Calculated properties

Fe1 Mn3 Sb4 (Cmce) / DFT-r2SCAN / calculated density 7.00 g cm⁻³ / formation energy ΔE$_{cp}$ relative to the most competing phases 46 meV atom⁻¹ / crystal binding energy relative to isolated atoms 3.20 eV per atom / total density of states (TDOS) at E$_{F}$ 0.40 per eV per atom
Bi1 Ca3 (P6$_{3}$/mmc) / DFT-PBE / calculated density 4.05 g cm⁻³ / formation energy ΔE$_{cp}$ relative to the most competing phases 131 meV atom⁻¹ / crystal binding energy relative to isolated atoms 2.51 eV per atom / total density of states (TDOS) at E$_{F}$ 0.76 per eV per atom
Fe1 Li4 Mg1 N4 (Pmmn) / DFT-r2SCAN / calculated density 2.69 g cm⁻³ / formation energy ΔE$_{cp}$ relative to the most competing phases 77 meV atom⁻¹ / crystal binding energy relative to isolated atoms 3.68 eV per atom
Y2Au5In3 (R-3m) / DFT-r2SCAN / calculated density 11.92 g cm⁻³ / crystal binding energy relative to isolated atoms 3.89 eV per atom / total density of states (TDOS) at E$_{F}$ 0.41 per eV per atom
In3 Sr5 (I4/mcm) / r²SCAN+rVV10 / calculated density 4.16 g cm⁻³ / formation energy ΔE$_{cp}$ relative to the most competing phases 15 meV atom⁻¹ / crystal binding energy relative to isolated atoms 2.65 eV per atom / total density of states (TDOS) at E$_{F}$ 0.73 per eV per atom
Ba2 C1 Cr1 O5 (Pmc2$_{1}$) / r²SCAN+U+rVV10 / calculated density 5.38 g cm⁻³ / formation energy ΔE$_{cp}$ relative to the most competing phases 68 meV atom⁻¹
Co4 Ge2 Hf1 (P4$_{2}$/mnm) / DFT-PBE / calculated density 10.04 g cm⁻³ / formation energy ΔE$_{cp}$ relative to the most competing phases 72 meV atom⁻¹ / crystal binding energy relative to isolated atoms 5.16 eV per atom / total density of states (TDOS) at E$_{F}$ 0.89 per eV per atom
Lu2NbO5(OH) (P2/c) / DFT-r2SCAN / calculated density 8.00 g cm⁻³ / formation energy ΔE$_{cp}$ relative to the most competing phases 58 meV atom⁻¹ / crystal binding energy relative to isolated atoms 6.58 eV per atom